alpha-alumina, Vac_Al–Ga_Al complex, charge -1, spin 1, about C1 symmetry, nucleus: O with 4 Al at 1.86 to 2.01 Å, 2.5 Å from the atom with the most spin
functional: hybrid DFT (HSE06)
remark: the sign means little, as η is near 1
quadrupole coupling eQVzz/h of ¹⁷O: -0.97 MHz
field-gradient asymmetry η: 0.97

amorphous 2:2:1 indium-gallium-zinc oxide, O atom (neighbours In at 2.02 Å (which has 5 O), In at 2.11 Å (6 O), In at 2.15 Å (6 O)), pristine, quenched model 8, 1 eV broadening, energies calibrated against the measured ZnO peak
functional: LAK with a full core hole on r²SCAN geometries
remark: such values missed their lab check; a learned potential made the glass
onset of the O K-edge absorption (where the cross-section reaches 0.25 Mb): 530.96 eV
centroid of the O K-edge absorption (over 528 to 548 eV): 538.01 eV
peak energy of the O K-edge absorption (1st of 3 peaks): 533.1 eV
peak energy of the O K-edge absorption (2nd of 3 peaks): 537.7 eV
peak energy of the O K-edge absorption (3rd of 3 peaks): 544.3 eV

cubic yttrium oxide, H_i–Si_Y complex, charge +1, spin 1/2, on the Y site with 6 O at a mean 2.28 Å, about C1 symmetry, nucleus: O with 1 H at 1.00 Å and 3 Y at 2.26 to 2.37 Å, 3.1 Å from the atom with the most spin
functional: r²SCAN on HSE06 geometries
remark: this charge is never the stable one
quadrupole coupling eQVzz/h of ¹⁷O: -6.78 MHz
net spin on the atom (in its Voronoi cell): 0.091 electrons

orthorhombic Hf0.5Zr0.5O2 between TiN(111) electrodes with 5.6 more O per nm², La on Ti's site (0.3 Å outside the electrode's outer plane that the polarization points towards; nearest its centre are La at 0.0 Å, N at 2.4 Å and O at 2.4 Å) in a stack
functional: PBEsol on r²SCAN geometries
remark: atoms' shifts narrowly missed their lab check; one small model of the interface; the oxide has a head-to-head domain wall
initial-state Ti 2p binding-energy shift caused by the defect (mean over 2 atoms 3.1 Å from the defect's centre, the 2nd highest in value of 3 sorts there): -0.08 eV
initial-state Ti 2p binding-energy shift caused by the defect (one atom 3.1 Å from the defect's centre, the highest in value of 3 sorts there): 0.06 eV
initial-state Hf 4f binding-energy shift caused by the defect (one atom 3.1 Å from the defect's centre): -0.35 eV
initial-state Ti 2p binding-energy shift caused by the defect (one atom 3.2 Å from the defect's centre, the 4th highest in value of 4 sorts there): -0.01 eV
initial-state Ti 2p binding-energy shift caused by the defect (one atom 3.2 Å from the defect's centre, the 3rd highest in value of 4 sorts there): 0.05 eV
initial-state Ti 2p binding-energy shift caused by the defect (mean over 2 atoms 3.2 Å from the defect's centre, the 2nd highest in value of 4 sorts there): 0.15 eV

monoclinic zirconia, Mn_Zr defect, charge 0, spin 3/2, about C1 symmetry, nucleus: Zr with 7 O at 2.04 to 2.26 Å, 3.12 Å from the atom with the most spin
functional: DD-PBE0 on HSE06 geometries
net spin on the atom (in its Voronoi cell): 0.003 electrons

Ru (ruthenium) (P6_3/mmc), Y diffusion via vacancies, on the Ru sublattice, in a pair with one Ru vacancy
functional: DFT (r2SCAN)
remark: this method missed its lab check on differences between solutes
activation energy of diffusion with equilibrium vacancies: 4.25 eV
activation energy of diffusion at a fixed vacancy concentration: 1.44 eV

perovskite SrZrO3 with 1 Zr replaced by C in a supercell of 8 formula units, stress-free cell, P1, pseudocubic setting with a ≤ b ≤ c
functional: PBEsol on r²SCAN+rVV10 geometries
remark: this method missed its lab check
optical permittivity along a: 4.34
optical permittivity along b: 4.35
optical permittivity along c: 4.39

V2N (divanadium nitride) (P-31m), Zn_N defect, most stable of the symmetry-inequivalent sites
functional: DFT (r2SCAN)
Bader charge of Zn: -1.14 e
magnetic moment of Zn: 0 μB
relaxation volume: 14.5 Å³
shortest Zn-V distance: 2.29 Å
shortest Zn-N distance: 2.89 Å